First-principles data

Formula & Symmetry & System & Method & Remark & A$_{iso}$(⁷⁵As) [MHz] & Axial component T of the As-75 hyperfine tensor (A∥ = a$_{iso}$ + 2T) [MHz] \\
\hline
rutile GeO$_2$ & P4$_2$/mnm & N–As complex (N$_{O}$–As$_{Ge}$), charge +1, spin 1/2, about Cs symmetry, nucleus: As with 5 O at 1.81 to 1.86 Å and 1 N at 1.88 Å, part of the defect, 1.88 Å from the atom with the most spin & PBEsol on HSE06 geometries & the isotropic part lacks core polarization; in a test radical the isotropic part was over 25% off the all-electron value & -94.1 & -2.92 \\
zinc-blende AsGa & F-43m & vacancy–Te complex (V$_{Ga}$–Te$_{As}$), charge 0, spin 1, about C3v symmetry, nucleus: As with 4 Ga at 2.45 to 2.47 Å, 4.11 Å from the atom with the most spin, mean of 3 alike & DD-PBE0 on HSE06 geometries & the ground state is unsure; probably depends on the cell's size; the isotropic part lacks core polarization & 3.21 & 6.17 \\